Computed values

## 2H-WSe2 (P63/mmc), Bi on Se's site
DD-RSH-CAM results
remark: this method missed its lab check
highest stable charge: 0.00 e
lowest stable charge: -1 e

## non-crystalline In-Zn oxide of metal composition In:Zn = 1:3, Zn atom (bonded to 4 O; 2.95 Å from the defect) at an O vacancy (charge +2; the missing O was bonded to 3 In and 1 Zn; nearest metals In at 2.0 Å, In at 2.2 Å, In at 2.6 Å, Zn at 2.8 Å and Zn at 2.9 Å)
LAK on r²SCAN geometries results
remark: such values missed their lab check; a learned potential made the glass; includes a lasting rearrangement of the glass
quadrupole coupling C_Q of ⁶⁷Zn: 21.5 MHz

## am-InGaZnO4, H atom (neighbours In at 1.89 Å (which has 4 O), In at 1.98 Å (5 O); nearest O at 2.57 and 2.62 Å) at interstitial H (charge -1; as H on metal; nearest metals In at 1.9 Å, In at 2.0 Å, Ga at 3.2 Å, Ga at 3.3 Å and Ga at 3.4 Å)
LAK on r²SCAN geometries results
remark: such values missed their lab check, which had only other elements; a learned potential made the glass; usually not the lowest form at this charge; includes a lasting rearrangement of the glass
quadrupole coupling C_Q of ²H: 0.063 MHz
field-gradient asymmetry η: 0.16

## shorted metal-ferroelectric-metal structure of Pca2_1 Hf0.5Zr0.5O2(001) with Re(0001) as top and bottom electrodes, 8 cation layers, ordered alloy, hcp Re strained to match the film, abrupt interfaces, single domain, polarization referenced to cubic fluorite
HSE06 band edges on the r²SCAN+rVV10 line-up results
remark: this method missed its lab check; the electrode is strained by up to 5.5%
electron barrier (interface that the polarization points away from): 2.09 eV
electron barrier (interface that the polarization points toward): 2.69 eV
hole barrier (interface that the polarization points away from): 3.70 eV
hole barrier (interface that the polarization points toward): 3.11 eV

## a-InGaZnO (In:Ga:Zn = 2:2:1), In atom (bonded to 6 O at 2.06 to 2.32 Å), no defects, quench #3
LAK on r²SCAN geometries results
remark: such values missed their lab check, which had only other elements; a learned potential made the glass
quadrupole coupling C_Q of ¹¹⁵In: -262 MHz

## GaN(000-1) surface with spectator H adatoms away from the reaction site, reaction C2H5* → C2H5(g) (desorption of a radical) at a surface N atom, 3/4 ML H, with an H-terminated N neighbour, 1.05 nm² supercell
HSE06-D3(BJ)//r²SCAN+rVV10 results
remark: not checked against measurements
desorption energy: 3.90 eV

## bare, distorted (100) surface of cubic TaN, O atom (in OH; bonded to H, and to Ta of the surface) of reacted H2O (split into OH (on Ta) and H (on N)), adsorbate coverage of 0.65 per nm²
PBEsol ΔSCF on r²SCAN+rVV10 geometries results
remark: not checked against measurements; the thin slab distorts; the surface is metastable, as it has a lower form; the slab is probably too thin, so it may be 0.4 eV off; other products may be lower
core-level O 1s binding-energy shift (relative to O bonded to 2 H in gaseous H2O, after adding the adsorbate-free surface's work function): -4.91 eV

## low-cristobalite SiO2(101) (single-silanol coverage: 4.9 nm⁻²), band of the symmetric C-H stretch of CH2 bonded to two C (mixed with the symmetric C-H stretch of CH3 bonded to C; one mode per cell) at the reacting site after the step O-H* + Si(nPr)Cl3 → O-Si(nPr)Cl2* + HCl, computational cell 1.6 nm² in area
r²SCAN+rVV10 results
remark: the product may have lower forms
mean length of the stretching bonds: 1.096 Å
Cartesian force constant between the bond's two atoms (along the bond): 29.1 eV/Å²
share of the named motion in the band: 67 %

## elementary step CH3CHCHC(CH3)O* + * → CH3CCHC(CH3)O* + H* on RuAl(100) with Al termination
rev-vdW-DF2 results
remark: this method missed its lab check
activation barrier from the adsorbed reactant: 1.37 eV
energy of the transition state relative to the gas-phase reactant: -1.34 eV

## the aqueous conversion of [Fe(NH2OH)3(H2O)3]³⁺ (octahedral, sextet, ligand bound by 3 O on N, protonated at amine N ×3) to [Fe(NH2OH)3(H2O)3]³⁺ (octahedral, doublet, ligand bound by 3 O on N, protonated at amine N ×3), ligand, in any protonation state: hydroxylamine
r²SCAN-D4/SMD//B3LYP-D4 with no outer waters results
remark: not checked against measurements
standard Gibbs energy change at 25 °C: 58.9 kJ/mol

## N on O's site in amorphous In-Ga oxide (In:Ga = 3:1), at an O site originally bonded to In at 2.14 Å, In at 2.19 Å, In at 2.28 Å, Fermi level at the conduction band minimum, against ½N2 and ½O2
DD-PBE0 results
remark: a learned potential made the glass; not checked against measurements, and a related check on crystals missed; one site in one model
formation energy (charge +1): 5.10 eV
formation energy (charge -1): 3.90 eV

## gaseous Mg(NH2)(NEtMe), name: amido(ethylmethylamido)magnesium
binary-encounter-Bethe (BEB) theory on Hartree-Fock orbitals with an ωB97M-V threshold results
remark: not checked against measurements
electron-impact ionization rate coefficient (Maxwellian electrons, kT = 2 eV): 8.6e-16 m³/s
electron-impact ionization rate coefficient (Maxwellian electrons, kT = 3 eV): 4.9e-15 m³/s
electron-impact ionization rate coefficient (Maxwellian electrons, kT = 5 eV): 2.6e-14 m³/s
electron-impact ionization rate coefficient (Maxwellian electrons, kT = 10 eV): 1.2e-13 m³/s

## Si (Fd-3m), interstitial Na at the coherent twin boundary on (111), charge +1
r²SCAN (VASP) results
Bader charge of Na (on the lowest site in the fault): 0.8 e
shortest Na-Si distance (on the lowest site in the fault): 2.629 Å
Bader charge of Na (far from the fault): 0.8 e
shortest Na-Si distance (far from the fault): 2.502 Å

## atomic F adsorbed on fluorinated hexagonal La2O3(0001), with 15.0 F per nm², 0.83 adsorbates per nm²
r²SCAN+rVV10 results
remark: one of several forms of this termination; the surface is metastable, as it has a lower form; a bond of the surface opens
deformation energy of the surface: 2.45 eV
interaction energy of the deformed adsorbate and surface: -5.55 eV
nonlocal dispersion term of the adsorption energy: -0.04 eV
zero-point energy change on adsorption: 0.05 eV
highest harmonic wavenumber of the adsorbate: 297 cm-1

## clean TiN(100), reaction Ru(dmbd)(CO)3 → Ru(dmbd)(CO)2* + CO* (Ru(dmbd)(CO)3 = tricarbonyl(2,3-dimethylbutadiene)ruthenium) at a full inhibitor layer of butylphosphonic acid (bound by BuPO3H2 → PC4H10O3* + ½ H2; 5.6 per nm²), less one molecule per cell,, 1.78 nm² of surface per supercell
rev-vdW-DF2//r²SCAN+rVV10 results
remark: not checked against measurements; from a constrained structure, not a true saddle
transition-state energy (relative to the separated reactants): 4.43 eV
shift of the transition-state energy by the inhibitor (inhibited less uninhibited surface, each at its best site): 4.99 eV

## a shorted capacitor of wurtzite AlN (0001) between Mo(110) electrodes, 6 cation planes thick, bcc Mo strained to fit the film, abrupt single-domain model
PBEsol on r²SCAN+rVV10 geometries results
remark: not checked against measurements; the film is so thin that its interfaces distort its middle
out-of-plane electric field in the film (negative if it opposes the polarization): 4.9 MV/cm

## OH-terminated amorphous Al2O3 (7.2 OH nm⁻²), reaction O-H* + HfCp2Me2 → O-Hf(C5H5)Me2* + CpH (HfCp2Me2 = bis(cyclopentadienyl)dimethylhafnium), 1.11 nm² slab cell, gas phase at 10 Pa
transition-state theory on r²SCAN+rVV10 results
remark: this method missed its lab check on sticking probabilities; a lower path may exist; includes a surface proton's move; one patch of a glass that a learned potential made; the slab has a lower form; with estimated vibrations
log10 of the net rate per site in s⁻¹, ignoring competing reactions (150 °C): -0.7
log10 of the net rate per site in s⁻¹, ignoring competing reactions (250 °C): -1.1
log10 of the net rate per site in s⁻¹, ignoring competing reactions (350 °C): -1.4
log10 of the net rate per site in s⁻¹, ignoring competing reactions (450 °C): -1.6

## ion-pair dissociation channel e⁻ + C2Cl4 → CCl2⁻ + CCl2⁺ + e⁻ (gas phase), parent molecule: tetrachloroethylene
r²SCAN-D4//ωB97X-D3(BJ) results
remark: not checked against measurements
thermochemical threshold energy at 0 K: 12.01 eV

## aqueous cleavage of the Si-O bond of Si(SiH3)3-OH (a cluster model of silicon) by HF2⁻, plus 3 explicit H2O, etchant conc. 1 M, proceeding associatively
ωB97M-V/SMD//B3LYP-D4 results
remark: this method missed its lab check; the change with temperature is unreliable
Gibbs energy barrier at 80 °C (largest rise from the reactants or any minimum reached first): 63.9 kJ/mol
log10 of the Eyring rate per bond in s⁻¹ (80 °C, 1 mol/L of etchant): 3.4

## defect of charge +2 consisting of holes self-trapped as a peroxide in an amorphous oxide of indium, gallium and zinc in the atomic ratio 5:1:6, location: within a few Å of O (VBM site), original bonds: Zn 1.87 Å, Zn 1.87 Å, Zn 1.93 Å, Fermi level: CBM, reference: defect-free film
DFT-r2SCAN results
remark: a learned potential made the glass; not checked against measurements, and a related check on crystals missed; one site in one model; the holes would rather be in the valence band
formation energy (charge +2): 2.50 eV

## Al (Fm-3m), substitutional Be solute on the Al site at a coherent (111) twin boundary
PBEsol on rescaled r²SCAN geometries (VASP) results
remark: not checked against measurements
segregation energy (on the site nearest the fault plane, negative if bound): 0.038 eV
segregation energy (on the lowest site near the fault, negative if bound): -0.011 eV

## CH2CHC adsorbed on Si-terminated TiSi2(111) (Strukturbericht C54)
optB88-vdW//rev-vdW-DF2 results
remark: the same calculation in rev-vdW-DF2 missed its lab check
formation energy (against CH4(g) and H2(g)): 3.32 eV

## an isolated pair of neutral Be and Pt atoms, lowest electronic state found, spin-unrestricted
scalar-relativistic r²SCAN results
expectation value of S² (0.15 Å apart): 2.00
expectation value of S² (0.2 Å apart): 2.00
expectation value of S² (0.25 Å apart): 2.00
expectation value of S² (0.3 Å apart): 0.00
expectation value of S² (0.35 Å apart): 0.00
expectation value of S² (0.4 Å apart): 0.00

## HfZrO4 (Pc), Mg at the Hf position (MgHf), atomically ordered alloy, global-minimum geometry for each charge state q
DFT-HSE06 results
remark: not checked against measurements
transition level above valence band (-1/-2): 1.09 eV
pressure coefficient of the transition level's height above the valence band (-1/-2): 6 meV/GPa
pressure coefficient of the transition level's depth below the conduction band (-1/-2): 5 meV/GPa

## gas-phase reaction Ta(NtBu)Br3 → Ta(NtBu)Br2 + Br
PBE0-D3(BJ) results
bond dissociation enthalpy at 298 K: 407.6 kJ/mol
reaction entropy at 298 K and 1 bar: 150 J/(mol K)

## amorphous In-Zn oxide (In:Zn = 2:1), O atom (bonded to 4 In; 3.64 Å from the defect) at an O vacancy holding one H (charge +1; as H on metal; the missing O was bonded to 3 In; nearest metals In at 2.0 Å, In at 2.1 Å, In at 2.8 Å, In at 3.3 Å and In at 3.7 Å)
DFT-r2SCAN results
remark: such values missed their lab check; a learned potential made the glass
quadrupole coupling C_Q of ¹⁷O: -2.95 MHz
field-gradient asymmetry η: 0.81

## zinc-blende ZnSe (F-43m), B on Se's site, with the pure elements as reservoirs
rev-vdW-DF2 with HSE06 band edges results
remark: not checked against measurements
formation energy with Fermi level in mid gap: 5.27 eV
most stable charge with Fermi level in mid gap: -1 e

## one N atom replacing one O atom in amorphous In-Ga-Zn oxide (In:Ga:Zn atomic ratio 2:3:1), charge +1, as N bonded to an O, with O bonded to Zn at 1.94 Å, In at 2.20 Å, In at 2.51 Å, and N bonded to Ga at 1.94 Å, In at 2.08 Å, In at 2.32 Å
DFT-r2SCAN results
remark: a learned potential made the glass
O-N bond length: 1.563 Å
highest harmonic wavenumber of the defect's atoms, with the host held: 756 cm-1
Bader charge of that O: -0.89 e
Bader charge of that N: -0.94 e

## loss of one H⁺ and 3 H2O from [Hg(H2O)6]²⁺ to give [Hg(OH)(H2O)2]⁺ in aqueous solution
ωB97M-V/C-PCM//B3LYP-D4 with no outer waters and a literature proton hydration energy results
remark: the same calculation in ωB97M-V/SMD missed its lab check
pKa at 25 °C: 0.6

## gaseous IrH2F⁻, doublet, anion of: fluorodihydridoiridium
ωB97X-D3(BJ) results
harmonic wavenumber (mode 1 of 6 in ascending order): 113 cm-1
harmonic wavenumber (mode 2 of 6 in ascending order): 265 cm-1
harmonic wavenumber (mode 3 of 6 in ascending order): 462 cm-1
harmonic wavenumber (mode 4 of 6 in ascending order): 839 cm-1
harmonic wavenumber (mode 5 of 6 in ascending order): 2238 cm-1
harmonic wavenumber (mode 6 of 6 in ascending order): 2295 cm-1

## aq. reaction producing Si(OH)2(NH2)(GeH3) + GeH4 from NH3 + Si(OH)2(GeH3)2, pure water as a continuum only, non-dissociated solutes at 1 mol/L
PBE0-D3(BJ)/SMD//B3LYP-D4 results
remark: checked against only a few measurements
Gibbs energy of reaction at 25 °C: -51.6 kJ/mol

## OH-terminated amorphous HfO2 (6.7 OH nm⁻²), reaction O-H* + HfCl4 → O-HfCl3* + HCl at a full inhibitor layer of 3-hexyne (bound by hexyne + H* → C6H11*; 2.5 per nm²), less one molecule per cell,, 1.19 nm² slab cell, gas phase at 10 Pa
transition-state theory on HSE06-D3(BJ)//r²SCAN+rVV10 results
remark: not checked against measurements; one patch of a glass that a learned potential made; with estimated vibrations
log10 of the net rate per site in s⁻¹, ignoring competing reactions (150 °C): 4.2
log10 of the net rate per site in s⁻¹, ignoring competing reactions (250 °C): 4.1
log10 of the net rate per site in s⁻¹, ignoring competing reactions (350 °C): 4.1